First-principles data

PET-OMat-S (machine-learned potential) gives RhPtNi2Ge2 (P4mm) a frequency of the lowest Γ-point optical mode (negative values denote imaginary frequencies) of 88.23 cm⁻¹.

SevenNet-0 (machine-learned potential) gives InPO4 (F-43m) a frequency of the lowest Γ-point optical mode (negative values denote imaginary frequencies) of -114.9 cm⁻¹.

rVV10 predicts that SnPb2O4 (P1) (+4.5% (001) biaxial strain, out-of-plane dimension fixed) has a frequency of the lowest Γ-point optical mode (negative values denote imaginary frequencies) of 45.12 cm⁻¹.

r2SCAN+D3(BJ)-ATM gives Ba2AuO2Br (R-3m) a frequency of the lowest Γ-point optical mode (negative values denote imaginary frequencies) of 43.58 cm⁻¹, an average high-frequency dielectric constant of 3.620, an orientationally averaged refractive index in the long-wavelength limit of 1.903 and a double refraction (n_e − n_o) of 0.013.

MACE-MPA-0 (machine-learned potential) predicts that Cu2AsTe (P-6m2) has a frequency of the lowest Γ-point optical mode (negative values denote imaginary frequencies) of 72.30 cm⁻¹.

PET-OMat-S (machine-learned potential) predicts that Zr2Ir3Cd2 (R-3m) (-1.2% uniaxial strain along [1-100]) has a frequency of the lowest Γ-point optical mode (negative values denote imaginary frequencies) of 64.85 cm⁻¹.

SOGGA predicts that YSi2 (P6/mmm) (+1.6% uniaxial strain along [0001], other dimensions held) has a frequency of the lowest Γ-point optical mode (negative values denote imaginary frequencies) of 137.5 cm⁻¹.

PET-MAD-S 1.6 (machine-learned potential) predicts that Sc4AuIn3 (P4/mmm) has a frequency of the lowest Γ-point optical mode (negative values denote imaginary frequencies) of 49.90 cm⁻¹.

DFT-PBEsol predicts that VAu4 (I4/mmm) (-1.5% biaxial strain in the (001) plane) has a frequency of the lowest Γ-point optical mode (negative values denote imaginary frequencies) of 40.67 cm⁻¹.

SevenNet-l3i5 (machine-learned potential) gives Ag4TeSe5 (I4/m) a frequency of the lowest Γ-point optical mode (negative values denote imaginary frequencies) of 37.11 cm⁻¹.

DFT-PBEsol predicts that NaRb2TlF6 (R-3) ((0001) biaxial strain, ε = -0.75%) has a frequency of the lowest Γ-point optical mode (negative values denote imaginary frequencies) of -29.84 cm⁻¹, an average high-frequency dielectric constant of 2.313, an orientationally averaged refractive index in the long-wavelength limit of 1.521 and a double refraction (n_e − n_o) of -0.003.

Tersoff (force field) predicts that GaAs (P4_2/mnm) (+3.6% (001) biaxial strain, out-of-plane dimension fixed) has a frequency of the lowest Γ-point optical mode (negative values denote imaginary frequencies) of 40.53 cm⁻¹.

PET-OMAD-S (machine-learned potential) predicts that Cd4S2SeTe (R3m) (-0.75% uniaxial strain along [1-100]) has a frequency of the lowest Γ-point optical mode (negative values denote imaginary frequencies) of 24.35 cm⁻¹.

PET-OMAD-S (machine-learned potential) predicts that SrCa3Ge4 (Cm) has a frequency of the lowest Γ-point optical mode (negative values denote imaginary frequencies) of 83.10 cm⁻¹.

PET-OMat-S (machine-learned potential) gives Zn2P (Fm-3m) a frequency of the lowest Γ-point optical mode (negative values denote imaginary frequencies) of 127.2 cm⁻¹.

DFT-r2SCAN predicts that ScPtGa (P6_3/mmc) has a frequency of the lowest Γ-point optical mode (negative values denote imaginary frequencies) of 48.94 cm⁻¹.

DFT-PBEsol predicts that spinel GeSi2N4 (under 2.5 GPa pressure) has a frequency of the lowest Γ-point optical mode (negative values denote imaginary frequencies) of 260.4 cm⁻¹, an average κ_L at room temperature of 96.15 W m⁻¹ K⁻¹ and an isotropic average of the lattice thermal conductivity tensor at room temperature in the absence of isotopic disorder of 106.2 W m⁻¹ K⁻¹.

PBE0 predicts that Ba2ZnTe2F2 (P-4m2) has a frequency of the lowest Γ-point optical mode (negative values denote imaginary frequencies) of 61.58 cm⁻¹.

MACE-MPA-0 (machine-learned potential) gives Hf2S (P63/mmc) (+1.2% biaxial strain in the (10-10) plane) a frequency of the lowest Γ-point optical mode (negative values denote imaginary frequencies) of 57.87 cm⁻¹.

DFT-PBEsol gives Ti3TaGa2N2 (P3m1) a frequency of the lowest Γ-point optical mode (negative values denote imaginary frequencies) of 82.96 cm⁻¹.

PET-MAD-S 1.6 (machine-learned potential) predicts that TlHBr (Immm) has a frequency of the lowest Γ-point optical mode (negative values denote imaginary frequencies) of 21.95 cm⁻¹.

DFT-r2SCAN predicts that MgY4Se7 (Cm) has a frequency of the lowest Γ-point optical mode (negative values denote imaginary frequencies) of 23.50 cm⁻¹, an average high-frequency dielectric constant of 7.175 and an orientationally averaged refractive index in the long-wavelength limit of 2.679.

PET-MAD-S 1.6+D3(BJ) (machine-learned potential) predicts that LiGaTe2 (P-4m2) has a frequency of the lowest Γ-point optical mode (negative values denote imaginary frequencies) of 59.96 cm⁻¹, an average κ_L at room temperature of 11.86 W m⁻¹ K⁻¹, a κ_ph(300 K) perpendicular to the c axis of 14.74 W m⁻¹ K⁻¹, a κ_ph ∥ c at room temperature of 6.103 W m⁻¹ K⁻¹ and an isotropic average of the lattice thermal conductivity tensor at room temperature in the absence of isotopic disorder of 12.39 W m⁻¹ K⁻¹.

DFT-PBEsol gives GaAl4P5 (Imm2) a frequency of the lowest Γ-point optical mode (negative values denote imaginary frequencies) of 90.08 cm⁻¹, an average high-frequency dielectric constant of 8.733, an average κ_L at room temperature of 36.51 W m⁻¹ K⁻¹, an isotropic average of the lattice thermal conductivity tensor at room temperature in the absence of isotopic disorder of 37.09 W m⁻¹ K⁻¹ and an orientationally averaged refractive index in the long-wavelength limit of 2.955.

DFT-r2SCAN predicts that Bi4Se3O4 (Amm2) ((010) biaxial strain, ε = -1.2%) has a frequency of the lowest Γ-point optical mode (negative values denote imaginary frequencies) of 16.69 cm⁻¹.

PET-OMat-S (machine-learned potential) gives MgYNi2Ga2 (P-3m1) a frequency of the lowest Γ-point optical mode (negative values denote imaginary frequencies) of 73.96 cm⁻¹.

DFT-r2SCAN gives Fr2NaGaF6 (Fm-3m) a frequency of the lowest Γ-point optical mode (negative values denote imaginary frequencies) of 65.47 cm⁻¹.

DFT-r2SCAN gives PbSn4Te5 (C2/m) a frequency of the lowest Γ-point optical mode (negative values denote imaginary frequencies) of -40.08 cm⁻¹.

DFT-r2SCAN gives EuAs2O4I (P4/mmm) a frequency of the lowest Γ-point optical mode (negative values denote imaginary frequencies) of -264.0 cm⁻¹.

DFT-HSE06 gives Hf2MoAg (P4/mmm) a frequency of the lowest Γ-point optical mode (negative values denote imaginary frequencies) of 67.74 cm⁻¹.

DFT-PBEsol gives Y2IrSi (Amm2) (+1% [001] uniaxial strain) a frequency of the lowest Γ-point optical mode (negative values denote imaginary frequencies) of 92.67 cm⁻¹.

DFT-r2SCAN gives wurtzite ZnTe (P63mc) (+2.4% biaxial strain in the (10-10) plane, other dimensions held) a frequency of the lowest Γ-point optical mode (negative values denote imaginary frequencies) of 45.31 cm⁻¹, an average high-frequency dielectric constant of 7.735 and an orientationally averaged refractive index in the long-wavelength limit of 2.781. In experiments on unstrained ZnTe (sphalerite, F-43m), the electronic permittivity is 7.28. In experiments on unstrained ZnTe (zincblende, F-43m), the refractive index is 2.7 (300 K).